Computed values

crystal  case  functional  remark  result
Si(110) with adsorbed H covering the rest of the surface  those unreacted Si-H bonds that were held in place (9 per cell) around the step SbH3(g) → SbH2* + H* (at two bonded surface atoms (bare Si and bare Si)), 1.3 nm² cell  finite-field PBEsol  not checked against measurements; the product may have lower forms; each bond is taken as a local mode  combined infrared band strength of their stretches following the step, for polarisation normal to the surface 50 km/mol
Si0.5Ge0.5(100)-(2×1), with one H on each dimer atom  those unreacted Si-H bonds that were held in place (1 per cell) around the step Si-H* + Hf(NMe2)4 → Si-Hf(NMe2)3* + HNMe2, 1.2 nm² cell  finite-field PBEsol  not checked against measurements; one random arrangement of the alloy; each bond is taken as a local mode  total IR absorption intensity of these bonds' stretches in the step's initial state (E-field along the surface normal) 13 km/mol